chlorine-modified β-Si3N4(10-10), obtained from the clean surface by replacing 2.3 N/nm² with 3 Cl apiece, surface unit cell of 1.32 nm²
functional: r2SCAN+rVV10
remark: a rebuilt layer, which a real surface needn't reach
total number of ruptured back bonds in the cell: 6

initially unpassivated aluminum (100) surface with sulfur adsorbed to an areal density of 3.1 atoms/nm², surface unit cell of 1.27 nm²
functional: r2SCAN+rVV10
remark: a rebuilt layer, which a real surface needn't reach
total number of ruptured back bonds in the cell: 4

diamond(111), with one H on each top C atom, after replacing 13.7 H per nm² by F, surface unit cell of 0.88 nm²
functional: r2SCAN+rVV10
total number of ruptured back bonds in the cell: 0

Ge(111), with one H on each top Ge atom, after replacing 2.4 H per nm² by Br, 1.25 nm² cell
functional: r2SCAN+rVV10
total number of ruptured back bonds in the cell: 0